Calculated properties

Within optPBE-vdW, RbAuH3 in #139 is found to have a direction-averaged hole mass mh (harmonic mean) of 0.426 mₑ, a shear modulus (VRH average) of 10.05 GPa, a modulus of elasticity (Hill average) of 24.85 GPa, an elastic constant C11 of 27.78 GPa, an elastic constant C12 of 9.34 GPa and an elastic constant C13 of 8.73 GPa.